DFT results

1. monoclinic TaNbAl2F10 (space group C2/m): r2SCAN (remark: doubtful: the cells may differ in a second way, such as a distortion that only some of them made, so their differences needn't come from the stated change) density of states within about 0.4 eV of the Fermi energy 0.834 states/eV per atom
2. trigonal ordered Sc4.5Al1.5N (space group P-3m1), neutral vacancy on the Sc sublattice (13-fold site), 28-atom supercell: AM05 density of states within about 0.4 eV of the Fermi energy 0.730 states/eV per atom
3. TiBrClI (space group P21/m): N12 (remark: doubtful: the cell's symmetry or starting geometry may have kept it from a lower structure) density of states within about 0.4 eV of the Fermi energy 1.139 states/eV per atom, spin polarization ratio near the Fermi energy 15.11 %, maximum atom-resolved spin moment 0.130 Bohr magnetons
4. monoclinic SnSTe (space group C2), neutral H interstitial, 24-atom supercell: r2SCAN density of states within about 0.4 eV of the Fermi energy 0.203 states/eV per atom
5. hexagonal Zn2Mo3O8 (space group P63mc), vanadium incorporated on the Zn sublattice (4-fold site), 1 of 4 replaced: PBEsol (remark: doubtful: the moment doesn't fit the electron count, so bands are partly filled on this k-mesh) density of states within about 0.4 eV of the Fermi energy 0.251 states/eV per atom, spin polarization ratio near the Fermi energy 30.36 %, net spin magnetization integrated over the cell 1.48 Bohr magnetons, maximum atom-resolved spin moment 1.317 Bohr magnetons
6. monoclinic Ti3MoCo2Si2Ge (space group Pm): PBEsol density of states within about 0.4 eV of the Fermi energy 0.572 states/eV per atom
7. tetragonal Pd4CuAl3 (space group P4/mmm), neutral vacancy on the Pd sublattice (8-fold site), 32-atom supercell: PBEsol density of states within about 0.4 eV of the Fermi energy 0.339 states/eV per atom
8. rhombohedral RuPtAl4 (space group R-3m): LDA density of states within about 0.4 eV of the Fermi energy 0.452 states/eV per atom
9. hexagonal Zr5CSb3 (space group P63/mcm), Ti incorporated on the Zr sublattice (17-fold site), 1 of 20 replaced: vdW-DF-cx density of states within about 0.4 eV of the Fermi energy 0.558 states/eV per atom
10. tetragonal Mg2Rh4SnGe (space group P4/mmm), neutral C interstitial, 32-atom supercell: optB88-vdW density of states within about 0.4 eV of the Fermi energy 0.513 states/eV per atom
11. Ni5AuCo2 (space group I4/mmm): BEEF-vdW density of states within about 0.4 eV of the Fermi energy 1.399 states/eV per atom, spin polarization ratio near the Fermi energy -76.82 %, maximum atom-resolved spin moment 1.720 Bohr magnetons
12. tetragonal Zr4AuGa (space group P4/mcc): HSE06 density of states within about 0.4 eV of the Fermi energy 0.933 states/eV per atom
13. orthorhombic V5Ga3 (space group Fmmm), neutral vacancy on the vanadium sublattice (11-fold site), 32-atom supercell: HSE06 density of states within about 0.4 eV of the Fermi energy 0.442 states/eV per atom
14. orthorhombic Si2CGe (space group Pmm2): r²SCAN+SOC density of states within about 0.4 eV of the Fermi energy 0.088 states/eV per atom
15. monoclinic Ni2Al9 (space group P21/c): LDA density of states within about 0.4 eV of the Fermi energy 0.328 states/eV per atom
16. monoclinic Sc3TaNb2C6 (space group C2/m), neutral vacancy on the C sublattice (site 2 of 2), 36-atom supercell: LDA density of states within about 0.4 eV of the Fermi energy 0.234 states/eV per atom
17. cubic FePd7 (space group Fm-3m), neutral N interstitial, 32-atom supercell: MS-PBEl density of states within about 0.4 eV of the Fermi energy 1.066 states/eV per atom, spin polarization ratio near the Fermi energy -31.12 %, net spin magnetization integrated over the cell 21.34 Bohr magnetons, maximum atom-resolved spin moment 3.508 Bohr magnetons
18. tetragonal ordered RuGe0.125Si0.875 (space group P4/mmm): r2SCAN density of states within about 0.4 eV of the Fermi energy 0.150 states/eV per atom
19. tetragonal Mg3WPt12 (space group P4/mmm), Ca incorporated on the Mg sublattice (site 1 of 2), 1 of 6 replaced: r²SCAN+rVV10 density of states within about 0.4 eV of the Fermi energy 0.635 states/eV per atom
20. CuTi2Te4 (space group I41/amd), Hf substituting for Ti, 1 in 8: HSE06 (remark: doubtful: the cells may be in different spin or electronic states, so their differences needn't come from the stated change) density of states within about 0.4 eV of the Fermi energy 0.202 states/eV per atom, spin polarization ratio near the Fermi energy 38.63 %, net spin magnetization integrated over the cell 4.773 Bohr magnetons, maximum atom-resolved spin moment 0.943 Bohr magnetons
21. orthorhombic Pd14ZnAs (space group Amm2): mTASK density of states within about 0.4 eV of the Fermi energy 0.965 states/eV per atom
22. cubic CrPt7 (space group Fm-3m): HSE06 density of states within about 0.4 eV of the Fermi energy 0.856 states/eV per atom, spin polarization ratio near the Fermi energy 9.92 %, maximum atom-resolved spin moment 3.650 Bohr magnetons
23. TiSe (space group P-6m2), I substituting for Se, 1 in 18: r2SCAN density of states within about 0.4 eV of the Fermi energy 0.401 states/eV per atom
24. tetragonal Ti2MnPt2PdAl2 (space group P-4m2), neutral vacancy on the Al sublattice, 32-atom supercell: r2SCAN density of states within about 0.4 eV of the Fermi energy 0.486 states/eV per atom
25. cubic LaAg5 (space group F-43m), neutral La-on-Ag antisite (16-fold site), 24-atom supercell: BEEF-vdW density of states within about 0.4 eV of the Fermi energy 0.612 states/eV per atom
26. C15 LuRh2 (space group Fd-3m), Pt incorporated on the Rh sublattice, 1 of 16 replaced: r2SCAN density of states within about 0.4 eV of the Fermi energy 0.678 states/eV per atom
27. monoclinic W3ReSe7Te (space group Pm): HSE06+D3(BJ) density of states within about 0.4 eV of the Fermi energy 0.174 states/eV per atom
28. Ti3RuPd4 (space group P4/mmm), Au substituting for Pd (next to 8 Pd, 1 Ru and 5 Ti), 1 in 16: BEEF-vdW density of states within about 0.4 eV of the Fermi energy 0.599 states/eV per atom
29. cubic NbCo4Ni (space group F-43m): HISS density of states within about 0.4 eV of the Fermi energy 0.265 states/eV per atom, spin polarization ratio near the Fermi energy 12.21 %, maximum atom-resolved spin moment 1.915 Bohr magnetons
30. 4Hc-TaSe2, C incorporated on the Se sublattice (site 1 of 4), 1 of 24 replaced: HSE06+D3(BJ) density of states within about 0.4 eV of the Fermi energy 0.503 states/eV per atom
31. TaNb6C3N4 (space group Cm): r2SCAN density of states within about 0.4 eV of the Fermi energy 0.459 states/eV per atom
32. orthorhombic NbV2Ir5 (space group Amm2): revTPSS density of states within about 0.4 eV of the Fermi energy 0.804 states/eV per atom